Simulation summary

According to TM, neutral O$_{i}$ in AlRh$_2$Mo (space group P4/mmm, #123) (32-atom cell, from the pure elements) (remark: doubtful: it includes the strain energy of another functional's geometry) has a formation energy of 0.78 eV. According to r2SCAN+rVV10, neutral Pd$_{Y}$ in Pd$_2$YLa (space group P4/mmm, #123) (32-atom cell, from the pure elements) (remark: doubtful) has a formation energy of 0.85 eV. According to DFT (LDA), a neutral Si interstitial in Ga3SiCN3 (space group Pm) (32-atom cell, from the pure elements) (remark: doubtful: it includes the strain energy of another functional's geometry) has a formation energy of 7.72 eV. According to DFT-HSE06, a neutral Li interstitial in AcScTeO6 (space group P312) (27-atom cell, from the pure elements) (remark: doubtful: it includes the strain energy of another functional's geometry) has a formation energy of -0.14 eV. According to PET-OMAD-S+D3(BJ) (machine-learned potential), neutral V$_{Se}$ (site 1 of 5) in ordered CdS$_{0.375}$Se$_{0.625}$ (space group P3m1, #156) (48-atom cell, from the pure elements) has a formation energy of 2.43 eV. At the DFT-r2SCAN level, neutral Ta$_{i}$ in ordered Ta$_{0.5}$Nb$_{0.5}$C (space group P31m, #157) (36-atom cell, from the pure elements) shows a formation energy of 0.85 eV. At the DFT-r2SCAN level, neutral V$_{Nb}$ in W$_3$Nb (space group P4$_2$/mmc, #131) (32-atom cell, Nb-rich) shows a formation energy of 3.15 eV. According to r2SCAN+D3(BJ)-ATM, a neutral Y vacancy (next to 3 Ge, 2 Se and 1 Te) in Y6Ge3Se2Te (space group C2/m) (36-atom cell, from the pure elements) has a formation energy of 5.17 eV.